Computed values

Crystal, Symmetry, Theory, Remark, Heat of formation [eV per atom]
LiFeCl₄, No. 65, WC, not the ground state, -1.07
Al2B4N3P3, P3m1, r²SCAN, doubtful: it includes the strain energy of another functional's geometry, -0.01
ZnGeN₂, No. 187, LDA, -, 0.28
ReSeS, P-3m1, LDA, doubtful: it includes the strain energy of another functional's geometry, -0.27